## free-standing (001) slab of antipolar orthorhombic (Pbca) HfO2 with 6 cation layers, indexed on a 10.0 × 5.2 × 5.0 Å cell, with 2 × (O replaced by NH) on each face per 52 Å² cell
LDA on r²SCAN+rVV10 geometries results
remark: not checked against measurements; sensitive to the arrangement of H
magnitude of the difference between its faces' vacuum levels: 0.00 eV

## a free-standing (001) film of 6 cation layers cut from tetragonal (P42/nmc) Hf0.5Zr0.5O2, indexed on a 3.6 × 3.6 × 5.2 Å cell, Hf and Zr in alternate planes, with 1 × (O replaced by NH) on each face per 26 Å² cell
r²SCAN+rVV10 results
remark: not checked against measurements; sensitive to the arrangement of H
magnitude of the difference between its faces' vacuum levels: 0.00 eV
change in ionisation energy from the bare film (from the bulk band edge, mean of both faces): -1.00 eV

## slab model of the orthorhombic Pca21 ZrO2 (010) surface (free-standing, 6 cation layers), polar axis c, with 3 H2O taken up on each face per 27 Å² cell
PBEsol on r²SCAN+rVV10 geometries results
remark: not checked against measurements; some molecules are loosely bound and turn easily; sensitive to the arrangement of H
magnitude of the difference between its faces' vacuum levels: 0.01 eV

## a free-standing (110) film of 4 cation layers cut from rutile (P42/mnm) TiO2, 2×1 cell, with 4 HF taken up on each face per 38 Å² cell
r²SCAN on r²SCAN+rVV10 geometries results
remark: not checked against measurements; some molecules are loosely bound and turn easily; sensitive to the arrangement of H
magnitude of the difference between its faces' vacuum levels: 0.00 eV